Computed values

When perovskite YTiO3(100) surface (Pnma) (top layer 2 O, then Y, from the bulk band edges) is calculated with r2SCAN, the E_vac − E_VBM is 3.16 eV. We ran r2SCAN on a randomly mixed alloy of Al3.5Ru0.5C3 (R-3m) and found that its ΔH_f is -0.03 eV per atom. When BiTeSe(20-1) surface (C2/m) (top layer Se, then Te) is calculated with r²SCAN+rVV10, the tensile surface stress τ averaged over in-plane directions is 0.3 N/m. In experiments on InSb (phase not stated), the electron affinity is 4.59 eV (77 K). We ran HSE06 on wurtzite InSb(11-20) surface (top layer InSb, then InSb, from the bulk band edges) and found that its CBM depth below vacuum is 4.33 eV. We ran r2SCAN on CuGeAsS(0001) surface (R3m) (top layer Cu, then S) and found that its work function is 3.70 eV. When a Mg_In-Zr_In pair in cubic In2O3 is calculated with HSE06, the complex binding energy (positive if bound) for Mg_In^{×} + Zr_In^{•} → (Mg_In–Zr_In)^{•} is 0.13 eV and the complex binding energy (positive if bound) for Mg_In′ + Zr_In^{•} → (Mg_In–Zr_In)^{×} is 0.48 eV. When a pair of Pd_Sb and Sb_Pd antisite defects in ThCr2Si2-type SrPd2Sb2 (charge: 0) is calculated with r2SCAN, the formation energy of a pair of neighbouring anti-site defects is 1.80 eV. We ran r2SCAN on Sr2GeO4(010) surface (P2_1/c) (top layer a half layer of Sr, then O) and found that its energy separation of unfilled surface states below the conduction-band bottom is 0.74 eV and its tensile surface stress τ averaged over in-plane directions is 0.5 N/m.